DFT results

Calculations on an H atom (neighbours In at 1.80 Å (which has 4 O); nearest O at 2.86 and 2.87 Å) at an O vacancy holding one H (charge +1; as H on metal; the missing O was bonded to 1 In and 2 Ga; nearest metals In at 2.0 Å, Ga at 2.7 Å, Ga at 2.9 Å, Zn at 3.2 Å and Zn at 3.3 Å) in low-density amorphous InGaZnO$_{4}$ (4.75 g/cm³) with HSE06 on r²SCAN geometries (remark: such values missed their lab check, which had only other elements; a learned potential made the glass; includes a lasting rearrangement of the glass) yield a ²H quadrupolar coupling constant (C_Q) of 0.050 MHz and an asymmetry parameter η of the electric field gradient tensor of 0.04.